r²SCAN+rVV10 run on Fm-3m HfN(100) on Ibam SiSe2(110) finished: shortest distance across = 2.71 Å, interface dipole = -1.53 eV
r²SCAN+rVV10 with HSE06 band edges run on tetragonal ZnGeAs2(110) on cubic CsCl(110) finished: valence offset (film less substrate) = 1.72 eV, conduction offset (film less substrate) = -3.84 eV
r²SCAN+rVV10 run on cuprite Cu2O(111) with an orthorhombic InVO4(011) overlayer finished: work of separation = 1.17 J/m², shortest distance across = 1.80 Å, interface dipole = 0.562 eV
r²SCAN+rVV10 with HSE06 band edges run on P31c Si3N4(10-10) on P-4m2 InGaSb2(100) [zincblende (110)] finished: valence offset (film less substrate) = -1.97 eV, conduction offset (film less substrate) = 4.06 eV
r²SCAN+rVV10 with HSE06 band edges run on L12 NbRh3(110) on a cubic La2O3(110) substrate (remark: this method failed a lab check: a barrier's change between two metals on one substrate) finished: electron barrier = 1.36 eV, hole barrier = 3.55 eV
r²SCAN+rVV10 with HSE06 band edges run on Fm-3m Pt(111) on P-3m1 Ge2Sb2Te5(0001) (remark: this method failed a lab check: a barrier's change between two metals on one substrate) finished: electron barrier = 0.203 eV, hole barrier = 0.130 eV
r2SCAN run on T2-Ta5SiB2 finished: formation energy = -0.74 eV per atom
r2SCAN run on orthorhombic Bi2GeO5 (No. 36) finished: density = 8.09 g/cm³, energy above competing phases = 9 meV/atom, cohesive energy = 4.36 eV/atom